Calculated properties

formula	symmetry	functional	V/N [Å^3/atom]
La3AgO5	Pnma, orthorhombic	r2SCAN	17.9